Within r2SCAN+rVV10 with HSE06 band edges, the MoSe2 (0001) (P63/mmc)/SnTe (111) (Fm-3m) heterointerface is found to have a VBM of MoSe2 relative to SnTe of -1.19 eV and a CBM of MoSe2 relative to SnTe of -0.0435 eV. the SrF2 (110) (Fm-3m)/InGaP2 (100) (P-4m2) [zincblende (110)] heterointerface was studied in r2SCAN+rVV10 with HSE06 band edges, where its VBM of SrF2 relative to InGaP2 equals -5.43 eV and its CBM of SrF2 relative to InGaP2 equals 1.86 eV. F-43m GaN(110) on R-3m SrZrN2(10-14) was studied in r2SCAN+rVV10 with HSE06 band edges, where its VBM of GaN relative to SrZrN2 equals -1.09 eV and its CBM of GaN relative to SrZrN2 equals 0.768 eV. Within r2SCAN+rVV10 with HSE06 band edges, the TeO2 (100) (P41212)/NaCl (100) (Fm-3m) heterointerface is found to have a VBM of TeO2 relative to NaCl of 0.382 eV and a CBM of TeO2 relative to NaCl of -2.18 eV.